Task: estimate the r²SCAN+rVV10 result for a neutral vacancy on the B sublattice in AlBNSb (R3m, #160) (28-atom cell).
Answer: density of states within about 0.4 eV of the Fermi energy 0.111 states/eV per atom

Task: estimate the DFT-PBE result for ordered Ge₀.₃₇₅Si₀.₆₂₅ (Cm, #8).
Answer: direction-averaged hole mass mh (harmonic mean) 0.152 m0

Q: What does rev-vdW-DF2 give for a neutral H interstitial in BN (P-6m2) (36-atom cell, B-rich)?
A: The E_form is 3.34 eV.

Task: estimate the PBE0 result for a neutral vacancy on the S sublattice (site 1 of 4) in HfS₄Sn (P3m1, #156) (24-atom cell).
Answer: calculated largest Eg near the Fermi energy 2.005 eV and calculated ε(lowest unoccupied) − ε(highest occupied) 2.005 eV

Task: estimate the DFT-PBEsol result for the (110) surface of Fe2PtPd (Pmmm) (4.3 Å film).
Answer: density of states within about 0.2 eV of the Fermi energy 0.893 states/eV per atom and spin polarisation of the electronic states near the Fermi level -64.57 %

Q: What does DFT-PBEsol give for ordered In₀.₇₅Ga₀.₂₅P (R3m, #160)?
A: The formation enthalpy is -0.23 eV/atom.

Task: estimate the DFT-PBE result for InGaTe2 (R-3m) (remark: doubtful: it includes the strain energy of another functional's geometry).
Answer: formation enthalpy -0.23 eV/atom

Task: estimate the PBE+D3(BJ) result for a nanosheet of AlGa₂In₃S₃Se₃ (Cm, #8) (2 layers) (remark: doubtful).
Answer: CBM depth below vacuum 3.86 eV